Q: What does PBEsol give for Ca2Ir4ZnSi3 (space group P-4m2)?
A: The B0 is 162 GPa.

Task: estimate the PET-MAD-S 1.6 (machine-learned potential) result for TlSbF6 (space group R-3m) (started as R-3m).
Answer: enthalpy of formation -2.48 eV atom⁻¹